DFT results

LC-ωPBE-D3(BJ)/SMD//B3LYP-D4 run on the aqueous cleavage of the Ge-O bond of GeH(GeH3)2-OH (a cluster model of germanium) by HF, 3 further explicit waters, etchant at 1 mol/L, associative path (remark: this method missed its lab check; no saddle was found, so a constrained structure stands in for it; in ωB97M-V/SMD it lies below a neighboring minimum, so is no barrier from that side) finished: Gibbs free energy change ΔG on going from the separated reactants to the second TS (Ge–O scission) at 25 °C = 12.5 kJ mol⁻¹
ωB97M-V/SMD//B3LYP-D4 run on reaction of the HF2⁻ anion with Si(OH)3–NHBH2 (model compound for SiBN) that cleaves the Si–N linkage in water, 3 further explicit waters, etchant at 1 mol/L, associative path (remark: this method missed its lab check; in ωB97M-V/SMD it lies below a neighboring minimum, so is no barrier from that side) finished: relative Gibbs energy of TS2 (hydrogen transfer, 25 °C, separated reactants as zero) = 61.7 kJ mol⁻¹
ωB97M-V/C-PCM//B3LYP-D4 run on reaction of GeCl2(OH)–OGeH3 (model compound for GeO2) with HF and the H3O⁺ ion that cleaves the Ge–O linkage in water, 3 further explicit waters, etchant at 1 mol/L, its parts already together, associative path (remark: this method missed its lab check; in ωB97M-V/SMD it lies below a neighboring minimum, so is no barrier from that side) finished: relative Gibbs energy of TS2 (hydrogen transfer, 25 °C, separated reactants as zero) = 44.2 kJ mol⁻¹
ωB97M-V/SMD//B3LYP-D4 run on aqueous cleavage of the Si-N bond of Si(OPO(OH)2)(OH)2-NHSiH3 (a cluster model of nitride in phosphoric acid) by water, 3 further explicit waters, in pure water, associative path (remark: this method missed its lab check; in ωB97M-V/SMD it lies below a neighboring minimum, so is no barrier from that side) finished: relative Gibbs energy of TS2 (hydrogen transfer, 25 °C, separated reactants as zero) = -1.2 kJ mol⁻¹